First-principles data

SnAuZr (space group P-6m2) by DFT-PBEsol -> formation energy -0.51 eV/atom
PtPd3Te6 (space group R3m) by MACE-MPA-0 (machine-learned potential) -> formation energy -0.35 eV/atom
RuNi2Pt12 (space group I4/m) by BEEF-vdW (remark: doubtful: it includes the strain energy of another functional's geometry) -> formation energy 0.03 eV/atom
ZrTi2SiGe5 (space group C2) by SCAN+rVV10 (remark: doubtful: it includes the strain energy of another functional's geometry) -> formation energy -0.51 eV/atom
Sn3P4 (space group P-43m) by DFT-PBEsol -> formation energy 0.06 eV/atom
PdK2S2 (space group Cmc21) by DFT-PBEsol -> formation energy -0.93 eV/atom
ordered TlAlSe0.5S1.5 (space group C2/m) by DFT-r2SCAN (remark: doubtful: it includes the strain energy of another functional's geometry) -> formation energy -0.96 eV/atom
ZrBaP2 (space group R-3m) by DFT-PBEsol -> formation energy -1.20 eV/atom